r2SCAN+DMFT at 600 K with a fixed double counting, paramagnetic gives orthorhombic ZrCoSi [Pnma, no. 62] (double counting: fixed, kelvin: 600) an E_g (DMFT, paramagnetic) of 0.0 eV and a largest long-time local moment (z component, paramagnetic DMFT) of 0.16 Bohr magnetons.

r2SCAN+DMFT at 600 K with a fixed double counting, paramagnetic predicts that cubic Ti6Fe7Al16 [Fm-3m, no. 225] has an E_g (DMFT, paramagnetic) of 0.0 eV, an instantaneous local moment from dynamical mean-field theory of 1.728 Bohr magnetons and a local magnetic moment at long times in dynamical mean-field theory of 0.55 Bohr magnetons.